Simulation summary

orthorhombic Au2 Sc1 Y3 (space group Pmc21) was studied in DFT-r2SCAN, where its mean Bader charge on yttrium atoms equals 1.49 e, its mean Bader charge on scandium atoms equals 1.37 e and its mean Bader charge on gold atoms equals -2.92 e.

Within DFT-r2SCAN, ZnTa2O6 (space group P321) is found to have a mean Bader charge on zinc atoms of 1.41 e, a mean Bader charge on tantalum atoms of 3.05 e and a mean Bader charge on oxygen atoms of -1.25 e.

trigonal Rh3 Sc1 Sn2 (space group P-3m1) was studied in DFT-r2SCAN, where its mean Bader charge on scandium atoms equals 1.61 e, its mean Bader charge on rhodium atoms equals -0.86 e and its mean Bader charge on tin atoms equals 0.48 e.

Mg6Pt5Cu (space group P2/m) was studied in DFT-r2SCAN, where its mean Bader charge on magnesium atoms equals 1.61 e, its mean Bader charge on platinum atoms equals -1.81 e and its mean Bader charge on copper atoms equals -0.61 e.

Within DFT-r2SCAN, Cu3Al14S24 (space group Cm) is found to have a mean Bader charge on copper atoms of 0.63 e, a mean Bader charge on aluminum atoms of 2.37 e and a mean Bader charge on sulfur atoms of -1.46 e.

Within DFT-r2SCAN, tetragonal Bi3 Ni4 Sb5 Y4 (space group P-4m2) is found to have a mean Bader charge on yttrium atoms of 1.68 e, a mean Bader charge on nickel atoms of -0.43 e, a mean Bader charge on bismuth atoms of -0.51 e and a mean Bader charge on antimony atoms of -0.69 e.

TlAgHgCl5 (space group C2/c) was studied in r2SCAN+rVV10, where its mean Bader charge on thallium atoms equals 0.78 e, its mean Bader charge on silver atoms equals 0.85 e, its mean Bader charge on mercury atoms equals 0.90 e and its mean Bader charge on chlorine atoms equals -0.51 e.

CaAu2Al4Si (space group P4/nmm) was studied in DFT-r2SCAN, where its mean Bader charge on calcium atoms equals 1.42 e, its mean Bader charge on gold atoms equals -3.29 e, its mean Bader charge on aluminum atoms equals 1.77 e and its mean Bader charge on silicon atoms equals -1.92 e.

Ruddlesden-Popper Sr3Cr2O7 (space group I4/mmm) was studied in r2SCAN+U, where its mean Bader charge on strontium atoms equals 1.60 e, its mean Bader charge on chromium atoms equals 2.07 e and its mean Bader charge on oxygen atoms equals -1.28 e.

Within DFT-r2SCAN, orthorhombic Cu1 O9 P3 (space group P212121) is found to have a mean Bader charge on copper atoms of 1.67 e, a mean Bader charge on phosphorus atoms of 3.88 e and a mean Bader charge on oxygen atoms of -1.48 e.

Within DFT-r2SCAN, orthorhombic N1 S2 Sc4 (space group Cmmm) is found to have a mean Bader charge on scandium atoms of 1.44 e, a mean Bader charge on nitrogen atoms of -2.05 e and a mean Bader charge on sulfur atoms of -1.85 e.

Within r2SCAN+rVV10, orthorhombic Ba2 Sc1 Se5 Zn1 (space group Cmc21) is found to have a mean Bader charge on barium atoms of 1.44 e, a mean Bader charge on zinc atoms of 0.76 e, a mean Bader charge on scandium atoms of 1.80 e and a mean Bader charge on selenium atoms of -1.09 e.

Within DFT-r2SCAN, Ba(N3)Br (space group P21/m) is found to have a mean Bader charge on barium atoms of 1.62 e, a mean Bader charge on nitrogen atoms of -0.28 e and a mean Bader charge on bromine atoms of -0.76 e.

Within DFT-r2SCAN, tetragonal In2 Ir1 Pt1 (space group P4/mmm) is found to have a mean Bader charge on iridium atoms of -0.93 e, a mean Bader charge on platinum atoms of -0.83 e and a mean Bader charge on indium atoms of 0.88 e.

cubic Ag1 Ca4 Mg1 (space group F-43m) was studied in DFT-r2SCAN, where its mean Bader charge on calcium atoms equals 1.11 e, its mean Bader charge on magnesium atoms equals -1.80 e and its mean Bader charge on silver atoms equals -2.65 e.

Within DFT-r2SCAN, orthorhombic Ag1 Cu3 (space group Imma) is found to have a mean Bader charge on copper atoms of 0.05 e and a mean Bader charge on silver atoms of -0.15 e.